Formula & Space group & Case & Functional & n(248 nm, HSE06) & HSE06 birefringence at 248 nm \\
\hline
palladium(IV) oxide & No. 58 & wavelength: 248 & HSE06 & 3.01 & 1.091 \\
Pb$_4$CuSe$_4$I & No. 156 & wavelength: 248 & HSE06 & 1.44 & 0.019 \\
Ca$_2$CuZn$_2$AsP$_2$ & No. 186 & wavelength: 248 & HSE06 & 2.39 & 0.315 \\
ZnAlSbTe & No. 156 & wavelength: 248 & HSE06 & 2.87 & 0.080 \\